Crystal  Space group  Case  Method  Remark  Electron affinity [eV]  measured
MgZn3O4  P3m1  (11-20) surface, 6.5 Å film  PBE+D3(BJ)  -  3.82  -
orthorhombic hafnium tin oxide (HfSnO₄)  Cmmm  (010)-oriented surface, film 13.8 angstroms in thickness  r2SCAN+rVV10  -  5.22  -
rhombohedral barium lead sulfide (BaPbS₂)  R3̄m  (112̄0)-oriented surface, film 6.5 angstroms in thickness  GGA-PBE  -  2.93  -
wurtzite ZnTe (101̄0)  P6₃mc  film 11.3 angstroms in thickness  HSE06@PBE  -  3.30  ZnTe (cubic, F-43m): electron affinity 3.5 eV
monoclinic tin silicide (SnSi₃)  C2/m  (110)-oriented surface, H-terminated 11.6 Å slab  GGA-PBEsol  -  3.71  -
monoclinic indium gallium aluminum arsenide (In₂GaAlAs₄)  Cm  (010)-oriented surface, film 10.4 angstroms in thickness  HSE06@PBE  -  3.95  -
Al4As3Sb  Cm  (010) surface, 4.1 Å film  GGA-PBE  -  3.70  -
tetragonal CsTlClI (110)  P4mm  film 6.8 angstroms in thickness  WC  -  1.59  -
trigonal HfSSe  P3m1  2D slab, 1-layer-thick film  HSE06@PBE  doubtful: the k-mesh, or the interpolation on it, may be too coarse  4.63  -
BC2N  P2221  (110) surface, 10.2 Å film  GGA-PBEsol  -  5.24  -
orthorhombic tin silicide (SnSi₅)  Imm2  (010)-oriented surface, H-terminated 11.9 Å slab  PW91  -  3.75  -
rhombohedral GeSb₂Se₄  R3m  2D slab, 1-layer-thick film  HSE03  doubtful  5.54  -